Computed values

[RPBE on r2SCAN+rVV10 geometries] shorted FeCAP made of (001)-oriented Pca21 Hf0.5Zr0.5O2 and W(110) electrodes, 8 cation planes thick, ordered alloy, bcc W strained to fit the film, abrupt single-domain model, polarization counted from cubic fluorite, with V in place of all the outermost cations and 1/2 O added for each outermost cation at its top interface, polarized toward the top interface (remark: not checked against measurements; sensitive to spin): shift of the top interface's electron barrier from the stoichiometric interface's = 0.46 eV
[r2SCAN+rVV10] Pca2_1 Hf0.5Zr0.5O2(111) ferroelectric capacitor with Pt(111) electrodes under short-circuit boundary conditions, 6 cation planes thick, ordered alloy, fcc Pt strained to fit the film, abrupt single-domain model, polarization counted from cubic fluorite, with 1/2 O removed for each outermost cation at its top interface, polarized away from the top interface (remark: not checked against measurements; an electrode reconstructed in the reference capacitor): shift of the top interface's electron barrier from the stoichiometric interface's = -0.29 eV
[LDA on r2SCAN+rVV10 geometries] a shorted capacitor of wurtzite Al0.67Sc0.33N (0001) between Mo(110) electrodes, 8 cation planes thick, ordered alloy with zigzag chains of the rarer cation, bcc Mo strained to fit the film, single domain, with In in place of all the outermost cations at its top interface, polarized toward the top interface (remark: not checked against measurements; an interface reacted): shift of the top interface's electron barrier from the stoichiometric interface's = -0.30 eV
[PBEsol on r2SCAN+rVV10 geometries] wurtzite AlN(0001) film sandwiched between Ti-terminated TiN(111) electrodes under short-circuit conditions, 8 cation planes thick, rock-salt TiN strained to fit the film, abrupt single-domain model, with 2/3 N added for each outermost cation at its top interface, polarized toward the top interface (remark: not checked against measurements; sensitive to spin in the reference capacitor): shift of the top interface's electron barrier from the stoichiometric interface's = 0.48 eV
[TASK on r2SCAN+rVV10 geometries] shorted FeCAP made of (111)-oriented Pca21 ZrO2 and Ru(0001) electrodes, 6 cation planes thick, hcp Ru strained to fit the film, abrupt single-domain model, polarization counted from cubic fluorite, with 1/2 H added for each outermost cation at its top interface, polarized away from the top interface (remark: not checked against measurements): shift of the top interface's electron barrier from the stoichiometric interface's = 0.14 eV
[LDA on r2SCAN+rVV10 geometries] tetragonal P4mm BaTiO3(001) ferroelectric capacitor with Pt(001) electrodes under short-circuit boundary conditions, BaO-terminated, 17 cation planes thick, fcc Pt electrodes lattice-matched to the film, sharp monodomain model, top interface's terminal cations fully replaced by Ca, P pointing down, away from the top interface (remark: not checked against measurements): shift of the top interface's electron barrier from the stoichiometric interface's = 0.29 eV
[r2SCAN+rVV10] shorted FeCAP made of (001)-oriented Pca21 Hf0.5Zr0.5O2 and Mo(110) electrodes, 8 cation planes thick, ordered alloy, bcc Mo strained to fit the film, single domain, polarization counted from cubic fluorite, with Ge in place of all the outermost cations at its top interface, polarized away from the top interface (remark: not checked against measurements; an interface reacted; the film became distorted at an interface): shift of the top interface's electron barrier from the stoichiometric interface's = 1.15 eV
[TASK on r2SCAN+rVV10 geometries] shorted FeCAP made of (001)-oriented Pca21 ZrO2 and W(110) electrodes, 8 cation planes thick, bcc W strained to fit the film, abrupt single-domain model, polarization counted from cubic fluorite, with 1/2 O removed and 1/2 F added for each outermost cation at its top interface, polarized away from the top interface (remark: not checked against measurements): shift of the top interface's electron barrier from the stoichiometric interface's = -0.19 eV
[LDA on r2SCAN+rVV10 geometries] shorted FeCAP made of (111)-oriented Pca21 Hf0.5Zr0.5O2 and Ru(0001) electrodes, 6 cation planes thick, ordered alloy, hcp Ru strained to fit the film, abrupt single-domain model, polarization counted from cubic fluorite, with Sn in place of all the outermost cations at its top interface, polarized away from the top interface (remark: not checked against measurements; the film became distorted at an interface): shift of the top interface's electron barrier from the stoichiometric interface's = 0.65 eV
[RPBE on r2SCAN+rVV10 geometries] RuAl(110)/Pca2_1-Hf0.5Zr0.5O2(001)/RuAl(110) heterostructure under short-circuit boundary conditions, 8 cation planes thick, ordered alloy, CsCl-type RuAl strained to fit the film, abrupt single-domain model, polarization counted from cubic fluorite, with 1/2 O removed and 1/2 N added for each outermost cation at its top interface, polarized toward the top interface (remark: not checked against measurements): shift of the top interface's electron barrier from the stoichiometric interface's = -0.03 eV
[PBEsol on r2SCAN+rVV10 geometries] Pca2_1 Hf0.5Zr0.5O2(111) ferroelectric capacitor with Rh(111) electrodes under short-circuit boundary conditions, 6 cation planes thick, ordered alloy, fcc Rh strained to fit the film, abrupt single-domain model, polarization counted from cubic fluorite, with 1/2 O removed for each outermost cation at its top interface, polarized toward the top interface (remark: not checked against measurements): shift of the top interface's electron barrier from the stoichiometric interface's = -0.25 eV